Simulation summary

crystal  space group  system  theory  remark  lattice thermal conductivity (LTC) with 1 × 10^17 defects/cm^3 at T = 300 K [W/(m K)]  300 K lattice thermal conductivity at a defect density of 1E18 cm-3 [W/(m K)]  κ_L at 300 K with 1 × 10¹⁹ defects/cm³ [W/(m K)]  phonon thermal conductivity at 300 K and a defect density of 1 × 10²⁰ cm⁻³ [W/(m K)]
zinc-blende GeSi  F-43m  interstitial Au, ordered model, charge +1, no free-carrier scattering  r2SCAN + T-matrix and Boltzmann transport  this method missed its lab check on dopants that give free carriers; may not be converged in the phonon mesh; the real, disordered material conducts heat much less well; rough, as an atom is too loosely held to be harmonic  125  109  70.6  27.3